Computed values

crystal, space group, system, method, remark, result, measured
YPt₈P₂(111) slab, "C2/m, No. 12", -, r2SCAN, -, work function Φ 4.75 eV, -
Mg3HgTe4, P-43m, -, r2SCAN+rVV10, no self-trapped carrier was found, self-trapped hole (STH) binding energy 0.00 eV, -
MnF3, C2/c, -, r2SCAN+rVV10, the magnetic order is undecided, total magnetic moment per atom 1.00 μB/atom, -
alacranite (As₈S₉), "P2/c, No. 13", "gap: G0W0, wavelength: 589, thickness: 500", "an independent-particle absorption spectrum (r2SCAN+rVV10, shifted to G0W0's gap)", -, calculated absorption onset relative to the band gap 0.22 eV; 589 nm refractive index 2.71; birefringence at a wavelength of 589 nm 0.099, "refractive index = 2.52 (alacranite, at 589 nm, greatest principal value)"
Al₃₁SbN₃₂, "P-43m, No. 215", -, r2SCAN, -, total magnetic moment per atom 0.00 μB/atom, -
Ni₂MnTe₃(001) slab, "Pmmn, No. 59", -, r2SCAN+rVV10, -, E_surf 0.24 J/m², -
Sc₂RhGa, "P4/mmm, No. 123", -, r2SCAN, -, surface energy of the most stable facet and termination 1.36 J/m²; WF of the most easily formed facet in its most stable termination 3.79 eV, -
Cu2GaTe3, Cc, neutral Cu vacancy, r2SCAN, -, net moment change per monovacancy (ΔM_vac) 0.00 Bohr magnetons, -
Y₃Sc, "P6₃/mmc, No. 194", -, r2SCAN, -, bulk modulus B 44 GPa, -
Ag2HgSiSe2S2, C2, -, G0W0@r2SCAN, -, calculated G0W0 band gap 1.49 eV, -
Ta₈Sn(301) slab, "I4/mmm, No. 139", -, PBEsol, -, work function Φ 4.72 eV, -
NP-LaPdSn(201) slab, -, -, r2SCAN+rVV10, -, work function Φ 3.28 eV, -
ScMgGa₂, "Amm2, No. 38", -, RPBE, −0.41 eV on another face, DFT-RPBE adsorption energy E_ads of H -0.14 eV, -
BaSr₅O₆, "C2/m, No. 12", -, r2SCAN, -, formation enthalpy -2.92 eV per atom, -
Zr5Si4, Pnma, (010) surface, r2SCAN, -, E_surf 1.67 J/m², -
CaPdAl, Pbcm, -, r2SCAN, -, shear modulus of elasticity 31 GPa; Young's modulus (Y) 81 GPa, -